AcPaMo2O8 (I-4) / HSE06 hybrid DFT / theoretical band gap: 1.91 eV